The reaction MoCl5 → MoCl4* + Cl* at a full inhibitor layer of benzaldehyde (bound by benzaldehyde → benzaldehyde*; 2.2 per nm²), less one molecule per cell, on bare TiN(100) (1.78 nm² cell, gas at 10 Pa) was studied in transition-state theory on r²SCAN+rVV10 (remark: not checked against measurements; an unconfirmed saddle; its electronic state is in doubt; other bonds change too; the inhibitors move aside, over an unknown barrier; the product can fall back, so it assumes a further step that takes 1 s; with estimated vibrations), where its log10(net TOF / s⁻¹) at 250 °C, without competing reactions equals 0.1, its log10(net TOF / s⁻¹) at 400 °C, without competing reactions equals 0.2 and its log10(net TOF / s⁻¹) at 550 °C, without competing reactions equals 0.2. Within r²SCAN+rVV10, the reaction O-H* + ZrCp(NMe2)3 → O-Zr(C5H5)(NMe2)2* + HNMe2 (ZrCp(NMe2)3 = (cyclopentadienyl)tris(dimethylamido)zirconium) at a full inhibitor layer of (dimethylamino)trimethylsilane (bound by SiMe3(NMe2) + H* → SiC3H9* + C2H7N; 2.5 per nm²) on a-HfO2 (6.7 OH/nm²) (supercell area of 1.19 nm²) (remark: a surface atom is drawn up, over an unknown barrier; an unconfirmed saddle; one patch of a glass that a learned potential made) is found to have a Bader partial charge on the reacting O atom in the transition-state structure of -1.33 e, a Bader partial charge on the reacting H atom in the transition-state structure of 0.58 e, a Bader partial charge on the reacting Zr atom in the transition-state structure of 2.36 e and a Bader partial charge on the reacting N atom in the transition-state structure of -1.23 e. Within transition-state theory on rev-vdW-DF2//r²SCAN+rVV10, the reaction Mo(cht)(CO)2* + H2 → MoH(CO)2(cht·H)* on β-Si3N4(0001) with 6.0 OH and 6.0 NH per nm², carrying the product of Mo(cht)(CO)3 → Mo(cht)(CO)2* + CO (1.50 nm² cell, gas at 10 Pa) (remark: not checked against measurements; an approximate top, which may be no true saddle; the precursor's own reaction is doubtful; the product can fall back, so it assumes a further step that takes 1 s; the slab has a lower form; with estimated vibrations) is found to have a log10(net TOF / s⁻¹) at 150 °C, without competing reactions of -23.4, a log10(net TOF / s⁻¹) at 250 °C, without competing reactions of -21.1, a log10(net TOF / s⁻¹) at 350 °C, without competing reactions of -19.5 and a log10(net TOF / s⁻¹) at 450 °C, without competing reactions of -18.4. The reaction HfCl4 → HfCl3* + Cl* at a full inhibitor layer of thiophene (bound by thiophene → C4H3S* + ½ H2; 4.7 per nm²), less one molecule per cell, on bare Cu(111) (1.48 nm² cell) was studied in r²SCAN+rVV10 (remark: not checked against measurements; an unconfirmed saddle; the inhibitors move aside, over an unknown barrier), where its transition-state energy referenced to the reactants at infinite separation equals -0.43 eV, its activation barrier from the adsorbed state equals 0.18 eV and its TS energy on the inhibited surface relative to that on the uninhibited surface, each at its best site equals 0.68 eV. Within transition-state theory on rev-vdW-DF2//r²SCAN+rVV10, H2 adsorbed on AlN(0001), with NH2 on three in four of the top Al atoms and NH3 on the rest, carrying the product of N-H* + Ru(EtCp)(NC4H4) → N-Ru(EtCp)* + pyrrole (1.00 nm² slab cell, gas phase at 10 Pa) (remark: not checked against measurements; the polar slab has an unscreened field; the precursor's own reaction is doubtful) is found to have a log10 θeq of the intact molecule at 250 °C, neglecting reactions of -7.4. Within r²SCAN+rVV10, H2O adsorbed on a full inhibitor layer of CF3COOH (bound by CF3COOH + OH* → C2O2F3* + H2O; 3.4 per nm²) on a-SiO2 (4.1 OH/nm²) (supercell area of 1.45 nm²) (remark: this method missed its lab check on layers' densities and losses; one patch of a glass that a learned potential made; the slab has a lower form) is found to have an adsorption energy for molecular (undissociated) adsorption, negative if favourable of -0.62 eV. Within r²SCAN+rVV10, the reaction Hf(NMe2)4 → C8H23HfN4* + H* (by C-H scission, on the surface's metal atoms; Hf(NMe2)4 = tetrakis(dimethylamido)hafnium) at a full inhibitor layer of butanethiol (bound by BuSH → C4H9S* + ½ H2; 5.0 per nm²) on (110) face of molybdenum with a half monolayer of atomic oxygen adsorbed in threefold hollow positions (2×1 periodicity) (supercell area of 1.82 nm²) (remark: not checked against measurements; a product has no bond to the surface, and might desorb) is found to have a reaction energy with the products still adsorbed, referenced to the separated reactants of 0.88 eV. Within rev-vdW-DF2//r²SCAN+rVV10, the reaction MoO2Cl2 → MoO2Cl* + Cl* on Ge(100)-(2×1):H with one H per dimer atom (supercell area of 1.28 nm²) (remark: not checked against measurements) is found to have a ΔEr for forming the adsorbed products from the non-interacting reactants, with the surface annealed of 0.10 eV. The reaction C4H7O* → C3H7* + CO* at a full inhibitor layer of butanal (bound by butanal → C4H7O* + ½ H2; 5.4 per nm²) on clean Pt(111) (supercell area of 1.67 nm²) was studied in optB88-vdW//r²SCAN+rVV10 (remark: r2SCAN+rVV10 missed its lab check on layers' densities and losses; other bonds change too; the products may lie far above their lowest places; the reference surface relaxed to a lower form), where its ΔE_rxn to the adsorbed products equals 0.16 eV. Within transition-state theory on r²SCAN+rVV10, the reaction [C2H3O2]* + HfCp2Me2 → Me* + [C2H3O2]Hf(C5H5)2Me* (HfCp2Me2 = bis(cyclopentadienyl)dimethylhafnium) at a full inhibitor layer of acetic acid (bound by AcOH → C2H3O2* + ½ H2; 7.6 per nm²) on clean Ru(0001) (1.57 nm² slab cell, gas phase at 10 Pa) (remark: not checked against measurements; from a constrained structure, not a true saddle; the final products' energy is unknown; with estimated vibrations) is found to have a log10(net TOF / s⁻¹) at 150 °C, without competing reactions of -51.3, a log10(net TOF / s⁻¹) at 250 °C, without competing reactions of -42.2 and a log10(net TOF / s⁻¹) at 350 °C, without competing reactions of -35.9. Within HSE06-D3(BJ)//r²SCAN+rVV10, the reaction C4H9O3P* + H* → C4H10 + O3P* at a full inhibitor layer of butylphosphonic acid (bound by BuPO3H2 → PC4H10O3* + H*; 2.8 per nm²) on wurtzite CoO(0001) with 5.7 bridging OH per nm² (a model of cobalt's native oxide) (1.40 nm² cell) (remark: r2SCAN+rVV10 missed its lab check on layers' densities and losses; other bonds change too) is found to have a barrier height of 3.08 eV. The reaction [C8H18O3P]H* + MoCl5 → [C8H18O3P]MoCl4* + HCl at a full inhibitor layer of octylphosphonic acid (bound by OctPO3H2 → OctPO3H2*; 4.5 per nm²) on a-Al2O3 (7.2 OH/nm²) (supercell area of 1.11 nm²) was studied in r²SCAN+rVV10 (remark: not checked against measurements; a chelated product may be lower; one patch of a glass that a learned potential made; the reference layer relaxed to a lower form; the slab has a lower form), where its net reaction energy with reactants and products at infinite separation equals 1.71 eV.